- a-Si3N4 with 4.3 NH2/nm² and 4.3 NH/nm², reaction N-H* + HfCpCl3 → N-Hf(C5H5)Cl2* + HCl (HfCpCl3 = trichloro(cyclopentadienyl)hafnium) at a full inhibitor layer of acetic acid (bound by AcOH + NH2* → C2H3O2* + NH3; 4.3 per nm²), 1.16 nm² cell, gas at 10 Pa: transition-state theory on rev-vdW-DF2//r²SCAN+rVV10 (remark: not checked against measurements; its edge-sharing tetrahedra may be unusually reactive; one patch of a glass that a learned potential made; the slab has a lower form; with estimated vibrations) log10(k/s⁻¹) from the adsorbed state at 250 °C -3.3
- amorphous SiO2 surface with an OH density of 4.1 nm⁻², reaction O-H* + RuO4 → O-RuO3(OH)* at a full inhibitor layer of butyl(dimethylamino)dimethylsilane (bound by SiMe2(nBu)(NMe2) + H* → SiC6H15* + C2H7N; 2.1 per nm²), less one molecule per cell,, 1.45 nm² cell, gas at 10 Pa: transition-state theory on rev-vdW-DF2//r²SCAN+rVV10 (remark: not checked against measurements; one patch of a glass that a learned potential made; the slab has a lower form; with estimated vibrations) log10(k/s⁻¹) from the adsorbed state at 250 °C -0.9